Simulation summary

LiAgUBr₆ in Pnn2, No. 34 by r2SCAN+U -> E_f -1.38 eV per atom